DFT results

Q: What does transition-state theory on r2SCAN+rVV10 give for the reaction Mo(CO)6 → Mo(CO)5* + CO* at a full inhibitor layer of butylamine (bound by BuNH2 → C4H10N* + ½ H2; 6.1 per nm²), less one molecule per cell, on bare tungsten(110) (1.48 nm² cell, gas at 10 Pa) (remark: not checked against measurements; from a constrained structure, not a true saddle; the inhibitors move aside, over an unknown barrier; the top may be a constrained point on the way into the layer; with estimated vibrations)?
A: The activation energy of the reaction from the adsorbed state, from the local Arrhenius slope at 250 °C is 2.67 eV, the log10 of the frequency factor for reaction of the adsorbed molecule in s⁻¹ at 250 °C is 10.4, the log10 of the forward rate constant from the adsorbed state (s⁻¹) at 250 °C is -15.4, the decadic logarithm of the reverse reaction rate constant, k in s⁻¹, at 250 °C is -23.7 and the log10 of the reaction probability per surface collision at 250 °C is -29.0.

Task: estimate the transition-state theory on HSE06-D3(BJ)//r2SCAN+rVV10 result for the reaction Ru(tmm)(CO)3 → Ru(tmm)(CO)2* + CO (Ru(tmm)(CO)3 = tricarbonyl(trimethylenemethane)ruthenium) at a full inhibitor layer of trimethoxy(propyl)silane (bound by Si(nPr)(OMe)3 + H* → SiC5H13O2* + CH4O; 2.8 per nm²), less one molecule per cell, on amorphous SiO2 with 4.1 OH per nm² (1.45 nm² cell, gas at 10 Pa) (remark: not checked against measurements; an unconfirmed saddle; one patch of a glass that a learned potential made; the slab has a lower form; with estimated vibrations).
Answer: activation energy of the reaction from the adsorbed state, from the local Arrhenius slope at 250 °C 1.93 eV, log10 of the forward rate constant from the adsorbed state (s⁻¹) at 250 °C -6.6, decadic logarithm of the reverse reaction rate constant, k in s⁻¹, at 250 °C 8.5 and log10 of the reaction probability per surface collision at 250 °C -17.2